HSE06 run on monoclinic HfO₂ [P2₁/c], molybdenum substitutional on hafnium (Mo_Hf), charge -1, spin 3/2, about C1 symmetry, nucleus: Mo with 6 O at 2.02 to 2.24 Å, part of the defect and with the most spin (remark: not checked against measurements) finished: ⁹⁵Mo quadrupolar coupling constant CQ = -0.86 MHz, asymmetry of the EFG tensor = 0.34